Calculated properties

We ran HSE06 on C7H4AgBrO3 (space group P21/c, No. 14) and found that its theoretical E_g is 3.60 eV. When In3PdCa4 (space group P4/mmm, No. 123) is calculated with r²SCAN, the formation energy per atom is -0.58 eV per atom. We ran r2SCAN+rVV10 on InK2Cl3 (space group Pmmn, No. 59) and found that its average QTAIM atomic volume of K is 21.3 Å3, its average QTAIM atomic volume of In is 32.1 Å3 and its average QTAIM atomic volume of Cl is 35.8 Å3. When RhFeMn2 (space group I-4m2, No. 119) is calculated with r²SCAN, the plasma frequency is 3.74 eV, the root-mean-square Fermi velocity is 3.95 ×10⁵ m/s, the λ × ρ_0 is 16.0 ×10⁻¹⁶ Ω m², the ω_p,min is 3.28 eV, the Drude plasma energy (maximum over directions) is 4.54 eV and the ρ × λ (best axis) is 11.8 ×10⁻¹⁶ Ω m². We ran HSE06 on Pd3NiHf3As4 (space group Pm, No. 6) and found that its theoretical band gap with SOC is 0.00 eV. When CuRh2Sr2 (space group Immm, No. 71) is calculated with r²SCAN, the average QTAIM atomic volume of Sr is 19.3 Å3, the average QTAIM atomic volume of Rh is 26.0 Å3 and the average QTAIM atomic volume of Cu is 20.1 Å3. We ran r²SCAN on Pu2HfH6 (space group Immm) and found that its formation energy per atom is -0.57 eV per atom. We ran r2SCAN+rVV10 on Nd2BiN (space group P4/nmm) and found that its modulus of rigidity is 26.5 GPa, its Young's modulus E is 70.6 GPa, its Poisson's ratio is 0.33, its ρ_calc is 8.21 g cm⁻³, its bulk modulus −V(∂P/∂V) is 68.6 GPa and its universal anisotropy factor A_U is 4.4. When WSrON2 (space group P21/c, No. 14) is calculated with r²SCAN, the W 5d orbital occupancy per atom is 3.4, the centre of gravity of the occupied W 5d states with respect to the top of the valence band is -4.30 eV, the O 2p orbital occupancy per atom is 5.1, the centre of gravity of the occupied O 2p states with respect to the top of the valence band is -3.52 eV, the N 2p orbital occupancy per atom is 4.2 and the centre of gravity of the occupied N 2p states with respect to the top of the valence band is -2.76 eV. When LaZrAl4 (space group F-43m) is calculated with r²SCAN, the La 5d orbital occupancy per atom is 2.6, the DOS-weighted average of E − E_F over occupied La 5d states is -2.24 eV, the La 4f orbital occupancy per atom is 0.2, the DOS-weighted average of E − E_F over occupied La 4f states is -1.67 eV, the Zr 4d orbital occupancy per atom is 3.0 and the DOS-weighted average of E − E_F over occupied Zr 4d states is -1.56 eV. We ran r²SCAN on CsHg3F9 (space group P6/mmm) and found that its absorption cross section per particle volume (C_abs/V) for a small sphere immersed in water, 400 to 700 nm is 7.5 μm²/μm³ and its absorption cross section per particle volume (C_abs/V) for a small sphere immersed in water, 700 to 1350 nm is 46 μm²/μm³. When Ga3NiSc8 (space group P63mc, No. 186) is calculated with r²SCAN, the Sc 3d orbital occupancy per atom is 1.8, the DOS-weighted average of E − E_F over occupied Sc 3d states is -1.63 eV, the Ni 3d orbital occupancy per atom is 8.8, the DOS-weighted average of E − E_F over occupied Ni 3d states is -2.52 eV, the Ga 4s orbital occupancy per atom is 1.3 and the DOS-weighted average of E − E_F over occupied Ga 4s states is -6.68 eV.